Calculated properties

As measured, Zr5Si3 (P63/mcm) has a formation enthalpy of -138 kcal/mol (298 K). According to DFT (r2SCAN), D88 Zr5Si3 has a heat of formation of -0.87 eV/atom.